Computed values

| Formula | Space group | Theory | Result |
|---|---|---|---|
| WMoS3O | No. 1 | r2SCAN meta-GGA | ρ_calc 6.777 g/cm^3; average nearest-neighbor distance 2.202 Å; unit-cell parameter a 6.111 Å; cell parameter along the b axis 6.175 Å; lattice constant c 6.560 Å |
| Li2CdFeF7 | No. 46 | PBE+U | unit-cell parameter a 11.32 Å; cell parameter along the b axis 6.955 Å; lattice constant c 7.769 Å |